First-principles data

GGA-PBEsol run on RuAlAs (P4/nmm, #129) finished: bulk elastic modulus = 148 GPa